Computed values

When a Be3Bi/a-HfSiO4 gate stack is calculated with DFT (r2SCAN) (remark: a learned potential made the glass; this method failed a lab check: effective work function on HfO₂), the effective work function is 4.038 eV.
When Fd-3m LaRh2(110) on Pnma CaZrO3(100) is calculated with r2SCAN+rVV10 with HSE06 band edges (remark: this method failed a lab check: a barrier's change between two metals on one substrate), the electron barrier is 1.19 eV and the hole barrier is 4.45 eV.
We ran r2SCAN+rVV10 on antifluorite Ir2P (100)/tetragonal V8N (100) and found that its work of separation is 6.79 J/m², its shortest distance across is 2.34 Å and its contact potential is 0.25 eV.
We ran r2SCAN+rVV10 on P63/mmc Be(0001) on R-3c IrF3(0001) and found that its shortest distance across is 1.49 Å and its interface dipole is 0.01 eV.
We ran r2SCAN with HSE06 band edges on a Cu3Hf/a-Al2O3 gate stack (remark: a learned potential made the glass; doubtful) and found that its hole barrier is 4.329 eV.
We ran r2SCAN+rVV10 on tetragonal MoO2 (101)/tetragonal TeO2 (100) and found that its shortest distance across is 1.70 Å and its interface dipole is -0.29 eV.
When a V3Sn contact to GaAs (001) is calculated with r2SCAN with HSE06 band edges (remark: this method failed its lab check), the electron barrier is 0.74 eV and the hole barrier is 0.49 eV.
When β-Al0.25In0.25Ga1.5O3/β-Al1.25In0.25Ga0.5O3 on β-Ga2O3(001) is calculated with a dielectric-dependent hybrid + spin-orbit coupling (remark: this method failed a lab check: barrier for holes), the hole barrier from the first layer into the second is 0.230 eV.
We ran r2SCAN with HSE06 band edges on a Rh contact to AlSb (110) (remark: this method failed a lab check: a barrier's change between two contacts on one III–V crystal; this method failed a lab check: a barrier's change between two nitrides or other such compounds on Si or Ge) and found that its electron barrier is 1.06 eV and its hole barrier is 0.52 eV.
When P63/mmc Na3Sb(0001) on Pmc21 InGaN2(100) [wurtzite (11-20)] is calculated with r2SCAN+rVV10, the work of separation is 0.95 J/m², the shortest distance across is 2.21 Å and the interface dipole is -1.85 eV.
We ran DFT (r2SCAN) on largely disordered BaTa on amorphous Al2O3 with 2 O/nm² between them (remark: a learned potential made the glass) and found that its work function of the parted electrode is 2.625 eV and its unrelaxed work of separation is 2.831 J/m².
We ran r2SCAN+rVV10 on La (111) on MoO2 (010) and found that its spacing is 0.62 Å.
When monolayer WTeS stacked on monolayer PtS2 is calculated with r2SCAN+rVV10 with HSE06 band edges, the electron barrier from the lower sheet into the upper is -0.105 eV.
We ran DFT (r2SCAN) on a Sc3Si5 contact to AlAs (001) and found that its interface energy is 0.36 J/m².
When the cubic Laves phase ZrW2 (111)/cubic ZrO2 (111) interface is calculated with r2SCAN+rVV10 with HSE06 band edges (remark: this method failed a lab check: a barrier's change between two metals on one substrate), the electron barrier is 1.00 eV and the hole barrier is 4.00 eV.
We ran hybrid DFT (HSE06) on fluorine on an interstitial interface site of an Er3Si5(0001) film on Si(111) (1.3×10¹⁴ cm⁻²) (remark: an idealized interface; the same calculation in r2SCAN failed its lab check) and found that its electron barrier is 0.17 eV and its hole barrier is 0.98 eV.